Computed values

* Hf1 O4 Sn1 (P2/c, no. 13): MPB, on r2SCAN with the gap of HSE06 smallest centre-to-centre separation of a waveguide pair at λ = 532 nm 947 nm
* Ba1 Mg1 O6 Sr1 W1 (F$\bar{4}$3m, no. 216): MPB, on r2SCAN with the gap of HSE06 smallest centre-to-centre separation of a waveguide pair at λ = 532 nm 867 nm
* Hf1 In2 O5 (Pnma, no. 62): MPB, on r2SCAN with the gap of HSE06 smallest centre-to-centre separation of a waveguide pair at λ = 532 nm 849 nm
* Ba2Si5N8 (Pmn21): MPB, on r2SCAN with the gap of HSE06 smallest centre-to-centre separation of a waveguide pair at λ = 532 nm 841 nm